Q: What does GW (G₀W₀@r²SCAN) give for MgCdSTe in R3m, #160?
A: The theoretical smallest direct gap is 1.959 eV.

Q: What does PET-OMat-S (machine-learned potential) give for SrCdSi in P63/mmc?
A: The C44 is 26.61 GPa, the isotropic Poisson ratio (VRH) is 0.218, the isotropic aggregate VP is 4.086 km/s, the transverse sound velocity vt of the polycrystalline aggregate is 2.453 km/s and the θD from elastic constants is 269.2 K.

Task: estimate the PBEsol result for Ba₂Ta₂Se₂OF₂ in I4/mmm, #139 (on the lattice of Ba2V2Se2OF2) (remark: doubtful: it relaxed to a cell whose proportions differ from the given one's by over 8%; without LO-TO splitting).
Answer: maximum zone-center phonon frequency (no LO-TO splitting) 651 cm⁻¹

Task: estimate the r2SCAN result for trirutile-type MgBi₂O₆ (+0.5% biaxial strain in the (001) plane).
Answer: lowest ω_opt(Γ) (< 0 if imaginary) 68.17 cm⁻¹